formula, space group, case, functional, remark, result
PdAl, P213, "(110) surface, ending in Pd over PdAl", r2SCAN, -, Δz of surface Pd (positive away from the slab center) -0.22 Å
Al2Ca4Si2O11, C2, "O vacancy, growth environment most conducive to this defect, lattice site 4c (0.22, 0.23, 0.99)", r²SCAN with HSE06 band edges, further charges may be stable, defect formation energy with EF halfway between the VBM and CBM 0.94 eV
Lu2O4, C2/m, "(11-1) slab, O termination above O and Lu, from the bulk band edges", r2SCAN, -, conduction band minimum below the vacuum level 1.6 eV
Re2N, P63/mmc, "(10-10) surface, ending in Re2N over Re2N", r2SCAN, -, workfunction 5.4 eV
C10H8CoN6O4S2, P-1, "(111) slab, H (out of CHN) termination above H and C, from the bulk band edges", HSE06, -, conduction band minimum below the vacuum level 4.0 eV
cubic Laves phase Co2Y, Fd-3m, "(111) slab, Y termination above 3 Co", r2SCAN, -, workfunction 2.4 eV
Au2Tl2P2Se6, C2/m, "(100) slab, Se termination above Tl", r²SCAN+rVV10, -, Δz of surface Se (positive away from the slab center) -0.04 Å
zinc-blende GaAs, F-43m, interstitial Ga, DD-RSH-CAM, further charges may be stable, transition level ε(2+/1+) measured from the VBM 0.24 eV; transition level ε(2+/1+) measured down from the CBM 1.29 eV; transition level ε(1+/0) measured down from the CBM 0.00 eV
Y2SiO5, P21/c, "Y vacancy, site 4e at 0.03 0.13 0.23", r²SCAN with HSE06 band edges, -, no. of unpaired electrons for defect charge -2 1; no. of unpaired electrons for defect charge -3 0.00
Ba2InAlO5, P63/mmc, "O migration by the vacancy mechanism, charge: -2, path: the easiest", HSE06 on a learned potential's paths, -, diffusion energy barrier 0.50 eV
monoclinic ZrO2, P21/c, Al on Zr's site next to F on O's site, r2SCAN, -, transition level ε(1+/0) measured from the VBM -0.09 eV
tetragonal Nb4N3, -, "(001) slab, Nb2N termination above Nb and, on the other side, Nb termination above 2 N", r2SCAN, -, γ_avg 1.82 J/m²; tensile surface stress averaged over both faces and all in-plane directions 5.6 N/m
monoclinic HfO2, P21/c, complex formed by C replacing O and In replacing Hf, HSE06, the host may rearrange around C_O–In_Hf(+5); shallow levels aren't counted, highest thermodynamically stable charge state 5 e
HfZrO4, Pc, "Sr on Hf's site next to interstitial H, an ordered alloy", PBE0, the host may rearrange around Sr_Hf–H_i(+1), complex binding energy for (Sr_Hf–H_i)[1+] formed from Sr_Hf[0] + H_i[1+] (> 0 is attractive) 0.30 eV
rocksalt PbTe, Fm-3m, Te antisite on the Pb site, r²SCAN+rVV10 with HSE06 band edges, further charges may be stable, "zero-phonon energy for hole capture at a centre of charge 0 0.60 eV; lattice reorganization energy λ (h⁺ capture, initial q = 0) 0.44 eV; mean energy of the phonons coupled to hole capture by a centre of charge 0 6 meV; Huang–Rhys factor S (lower bound, hole capture, q = 0) 76.1; ΔEb (classical, nonradiative hole capture, q = 0) 0.02 eV"
ZnS, F-43m, "migration of the O_S–V_S pair, zinc-blende, 2+ charge state", r2SCAN, -, barrier to long-range migration in three dimensions 1.88 eV; highest saddle-point energy for solute jumps 1.88 eV